Simulation summary

gas-phase Si2H6 activation by CoH(PF3)3 through oxidative addition to yield CoH(SiH3)2(PF3)3 / ωB97X-D3(BJ) / ΔrS(298 K, 1 bar): -189.9 J/(mol K) / zero-point energy correction to the reaction enthalpy: 14.0 kJ/mol
one Br atom on free-standing monolayer 1H-WSe2 with two Se vacancies, one in each face and as close as they can be, at the transition state for passing through / r²SCAN+rVV10 (remark: bonds of the sheet break open; new bonds form within the sheet; an electronic state is unsure; within the noise) / 3rd highest guest frequency from a partial Hessian with the sheet frozen, negative if imaginary: -62 1/cm